| crystal | system | theory | remark | mixing energy relative to isostructural As2Sb2SeTe5 and As2Sb2SeS5 sheets [meV/atom] |
|---|---|---|---|---|
| As2Sb2SeTe2S3 | atomically thin sheet | PBEsol+D3(BJ) | doubtful: it includes the strain energy of another functional's geometry | 48.34 |